Calculated properties

Within binary-encounter-Bethe (BEB) theory on G0W0 levels//ωB97X-D3(BJ), gaseous Sc(SH)2 (name: bis(sulfanyl)scandium) (remark: not checked against measurements) is found to have a total ionisation cross section σ_ion for 8 eV electrons of 0.106 Å², a total ionisation cross section σ_ion for 10 eV electrons of 0.475 Å², a total ionisation cross section σ_ion for 12 eV electrons of 1.94 Å², a total ionisation cross section σ_ion for 15 eV electrons of 4.29 Å², a total ionisation cross section σ_ion for 20 eV electrons of 7.51 Å² and a total ionisation cross section σ_ion for 30 eV electrons of 11.2 Å².